Calculated properties

With r2SCAN with half a core hole, we obtain for an O atom (neighbours Ga at 1.82 Å (which has 4 O), Zn at 1.89 Å (3 O), In at 2.23 Å (6 O); 2.67 Å from the defect) at an O vacancy (charge 0; the missing O was bonded to 1 Ga and 2 Zn; nearest metals Zn at 1.5 Å, Ga at 1.7 Å, Zn at 1.9 Å, Zn at 3.2 Å and Zn at 3.5 Å) in a-InGaZnO$_4$ (cooling rate 3 K/ps) (1 eV broadening, energy scale calibrated to ZnO's measured peak) (remark: not checked against measurements; a learned potential made the glass) an absolute height of the 1st of 2 peaks in the oxygen K-edge absorption spectrum of 1.28 Mb and an O K-edge XAS peak cross-section (peak 2 of 2) of 0.51 Mb.